Computed values

We ran PBEsol on CoCu3Al2 (Cmmm) and found that its ΔH$_f$ is -0.2 eV per atom. When Mg2FeH6 (Fm-3m) at ambient pressure is measured, the density is 2.74 g/cm³. When Mg2FeH6 (K2PtCl6 type, Fm-3m) at ambient pressure is measured, a = 6.446 Å. We ran PBEsol on Mg2FeH6 (Fm-3m) (at 5 GPa) and found that its unit cell dimension a is 6.224 Å, its D$_{calc}$ is 3.044 g/cc, its average nearest-neighbor distance ⟨d$_{NN}$⟩ is 1.690 Å, its minimum first-shell coordination distance d$_{min}$ of H is 1.544 Å, its largest H–ligand distance in the first coordination shell is 1.544 Å and its relative volume change is -5.198 %. When Zr3Te2 (I4/mmm) is calculated with optPBE-vdW, the bulk elastic modulus is 41 GPa. We ran HSE06 on CdMg$_3$ZnS$_2$Te$_3$ (Cm, monoclinic) and found that its calculated minimum direct band gap is 2.208 eV. We ran LDA on VGaF$_6$ (R$\bar{3}$, rhombohedral) (+2.25% (0001) biaxial strain, out-of-plane dimension fixed) (remark: doubtful: it relaxed to a cell whose proportions differ from the given one's by over 8%; without LO-TO splitting) and found that its highest Γ-point phonon frequency is 613 cm-1. When HfTiAu$_2$ (P4mm, tetragonal) is calculated with PET-MAD-S 1.6 (machine-learned potential), the V/N is 18 A^3/atom. In experiments on Y2O3 (Ia-3), the band gap is 5.6 eV (approximate value). We ran HSE06 on A-type yttrium oxide (P$\bar{3}$m1, trigonal) and found that its calculated minimum direct band gap is 6.080 eV. We ran PBEsol on NaBa2CsCl6 (R3) and found that its ΔH$_f$ is -2.3 eV per atom.